PBEsol, for the best-conducting or the mean polarisation run on In3SeS3 in R3m, wavelength: 555, thickness: 200 (remark: above a zero of ε1 at 1.26 eV that is too damped to count) finished: energy of the lowest-lying plasmon mode for the most conducting or the mean polarization = 15.26 eV
r2SCAN, for the best-conducting or the mean polarisation run on In4S5 in I4/m, wavelength: 633, thickness: 10 finished: energy of the lowest-lying plasmon mode for the most conducting or the mean polarization = 1.78 eV
PBEsol, for the best-conducting or the mean polarisation run on Ba5Tl3 in P63/mcm, wavelength: 555, thickness: 10 (remark: above a zero of ε1 at 0.42 eV that is too damped to count) finished: energy of the lowest-lying plasmon mode for the most conducting or the mean polarization = 5.63 eV
r2SCAN+rVV10, for the best-conducting or the mean polarisation run on In4SbTe3 in Pm-3m (remark: above a zero of ε1 at 1.38 eV that is too damped to count) finished: energy of the lowest-lying plasmon mode for the most conducting or the mean polarization = 14.08 eV
r2SCAN, for the best-conducting or the mean polarisation run on K3Ge in P1, wavelength: 555, thickness: 200 (remark: above a zero of ε1 at 1.86 eV that is too damped to count) finished: energy of the lowest-lying plasmon mode for the most conducting or the mean polarization = 4.64 eV
r2SCAN+rVV10, for the best-conducting or the mean polarisation run on Ag3Rb4O2 in P321, wavelength: 633, thickness: 10 finished: energy of the lowest-lying plasmon mode for the most conducting or the mean polarization = 2.67 eV
r2SCAN, for the best-conducting or the mean polarisation run on Ti10O13N3 in Cm finished: energy of the lowest-lying plasmon mode for the most conducting or the mean polarization = 1.97 eV
r2SCAN+rVV10, for the best-conducting or the mean polarisation run on Ta2SnIn2O6 in R-3 (remark: above a zero of ε1 at 0.44 eV that is too damped to count) finished: energy of the lowest-lying plasmon mode for the most conducting or the mean polarization = 12.75 eV
r2SCAN, for the best-conducting or the mean polarisation run on Ti10Co2N5TeI2 in P-4m2, wavelength: 555, thickness: 200 (remark: above a zero of ε1 at 1.86 eV that is too damped to count) finished: energy of the lowest-lying plasmon mode for the most conducting or the mean polarization = 13.96 eV
r2SCAN, for the best-conducting or the mean polarisation run on IrZrCa2Sr3 in P4/nmm, wavelength: 633, thickness: 10 (remark: above a zero of ε1 at 3.13 eV that is too damped to count) finished: energy of the lowest-lying plasmon mode for the most conducting or the mean polarization = 9.73 eV
r2SCAN, for the best-conducting or the mean polarisation run on In2AuLa3 in P-3m1 (remark: above a zero of ε1 at 4.11 eV that is too damped to count) finished: energy of the lowest-lying plasmon mode for the most conducting or the mean polarization = 11.36 eV
r2SCAN, for the best-conducting or the mean polarisation run on YCCl in C2/m finished: energy of the lowest-lying plasmon mode for the most conducting or the mean polarization = 2.56 eV
r2SCAN, for the best-conducting or the mean polarisation run on Ti2AlO4 in Fd-3m (remark: above a zero of ε1 at 0.37 eV that is too damped to count) finished: energy of the lowest-lying plasmon mode for the most conducting or the mean polarization = 2.58 eV
PBEsol, for the best-conducting or the mean polarisation run on Nb3Sb in Pm-3n, wavelength: 633, thickness: 10 (remark: above a zero of ε1 at 0.16 eV that is too damped to count) finished: energy of the lowest-lying plasmon mode for the most conducting or the mean polarization = 20.17 eV
r2SCAN+rVV10, for the best-conducting or the mean polarisation run on Hf3Se4 in P63/mmc (remark: above a zero of ε1 at 0.77 eV that is too damped to count) finished: energy of the lowest-lying plasmon mode for the most conducting or the mean polarization = 20.19 eV
r2SCAN+rVV10, for the best-conducting or the mean polarisation run on InCs6O3 in C2/m, wavelength: 555, thickness: 200 finished: energy of the lowest-lying plasmon mode for the most conducting or the mean polarization = 1.74 eV